| Formula | Functional | Remark | Ta-N distance in the transition state (breaking bond) [Å] | Magnitude of the transition state's imaginary frequency (rigid slab) [cm-1] | Net Bader charge on the adsorbate in the transition state [e] | Zero-point correction to the forward barrier [eV] |
|---|---|---|---|---|---|---|
| the reaction Ta(CH3)3(NH2)Cl2* → Ta(CH3)3Cl2* + NH2* on N-terminated ε-TaN(10-11) | rev-vdW-DF2 | the barrier may be too low, as DFT didn't follow the whole path | 3.03 | 25 | -0.99 | -0.03 |